| compound | space group | case | functional | nearest-neighbor distance of Be at the dislocation core, charge state 0 [Å] | Löwdin charge on Be at the dislocation core in charge state 0 [e] | distance of the lowest-energy site from the dislocation core centre, charge state 0 [Å] | ΔV/V (Voronoi) of its most favorable site in the clean core (q = 0) [%] |
|---|---|---|---|---|---|---|---|
| Si | Fd-3m | interstitial Be at the Frank partial of interstitial type, Burgers vector 1/3⟨111⟩, line along ⟨110⟩, fault plane (111), core structure: 5/7 ring, with every atom fourfold, one defect per 15.4 Å of line | r2SCAN | 2.13 | 1.33 | 2.0 | 2.4 |